First-principles data

Calculations on MoV$_2$S$_6$ in No. 148 (uniaxial strain ε = +2.4% along [11$\bar{2}$0]) with r2SCAN+rVV10 yield a density of states within about 0.2 eV of the Fermi level of 0.615 states/eV per atom, an energy relative to the unstrained cell of 5.024 meV/atom and a uniaxial stress, positive in tension of 3.741 GPa. Calculations on W$_2$IrRh in No. 123 with r²SCAN yield a density of states within about 0.2 eV of the Fermi level of 0.434 states/eV per atom, a mean Fermi velocity of 7.309 10⁵ m/s, a Drude plasma energy (mean over directions) of 6.997 eV, a Drude plasma energy (in the basal plane) of 7.441 eV, a Drude plasma energy (along c) of 6.012 eV and a resistivity times mean free path, ρλ (mean over directions) of 8.507 10⁻¹⁶ Ω m². Calculations on Au$_3$Cd in No. 221 with r²SCAN yield a density of states within about 0.2 eV of the Fermi level of 0.298 states/eV per atom, a Drude plasma energy (mean over directions) of 8.659 eV and a resistivity times mean free path, ρλ (mean over directions) of 9.075 10⁻¹⁶ Ω m². With MS0, we obtain for InAu$_2$Sb in No. 166 a density of states within about 0.2 eV of the Fermi level of 0.428 states/eV per atom and a mean Fermi velocity of 11.44 10⁵ m/s. With HSE, we obtain for VNb$_2$ in No. 139 a density of states within about 0.2 eV of the Fermi level of 1.265 states/eV per atom, a mean Fermi velocity of 4.516 10⁵ m/s, an elastic constant C11 of 259.1 GPa, an elastic constant C12 of 139.4 GPa, an elastic constant C13 of 151.2 GPa and an elastic constant C33 of 232.2 GPa. Calculations on Y$_2$Pt$_3$PdGa$_2$ in No. 156 with WC yield a density of states within about 0.2 eV of the Fermi level of 0.502 states/eV per atom. Calculations on ScNi$_4$Sb in No. 216 with GGA-PBEsol (remark: doubtful: the average over energy may be far from the value at the Fermi level itself, and can even change the other way) yield a density of states within about 0.2 eV of the Fermi level of 0.982 states/eV per atom. Calculations on TiNiCuAl in No. 216 with GGA-PBEsol yield a density of states within about 0.2 eV of the Fermi level of 0.511 states/eV per atom, a mean Fermi velocity of 3.154 10⁵ m/s, a shear modulus (Hill average) of 67.91 GPa, a Young's modulus (Hill average) of 179.2 GPa, an elastic constant C11 of 209.9 GPa and an elastic constant C12 of 143.3 GPa.